[r2SCAN meta-GGA] Y7ScO12 (R-3), (0001) surface: surface formation energy = 1.35 J/m²
[r2SCAN meta-GGA] TaNbC2 (P63/mmc), (10-10) surface: surface formation energy = 2.49 J/m²
[r2SCAN meta-GGA] TlMg7RhSn15O40 (Pm), (010) surface: surface formation energy = 0.93 J/m²
[r2SCAN+rVV10] Na4TiTeSe3 (P2_1, monoclinic), (1 0 1) surface plane: surface formation energy = 0.32 J/m²
[r2SCAN+rVV10] NiSnP2S6 (R3), (10-14) surface: surface formation energy = 0.21 J/m²
[DFT (PBEsol)] Ti5Ga2 (Imma, orthorhombic), (1 0 5) surface plane: surface formation energy = 2.07 J/m²
[r2SCAN meta-GGA] Hf2PbN (P6_3/mmc, hexagonal), (0001) surface plane: surface formation energy = 0.94 J/m²
[DFT (PBEsol)] Ti2GaAl4Si (Cmmm), (010) surface: surface formation energy = 1.82 J/m²
[r2SCAN+rVV10] Li4MgCdAs2Te (P3m1, trigonal), (01-11) surface plane: surface formation energy = 0.50 J/m²
[r2SCAN+rVV10] Cs3Ba2Nb2O8 (Cmcm, orthorhombic), (0 1 0) surface plane: surface formation energy = 0.09 J/m²
[r2SCAN meta-GGA] Sr10GaGe5 (I422, tetragonal), (0 0 1) surface plane: surface formation energy = 0.63 J/m²
[r2SCAN+rVV10] InRh3Te2S3 (P212121), (011) surface: surface formation energy = 1.03 J/m²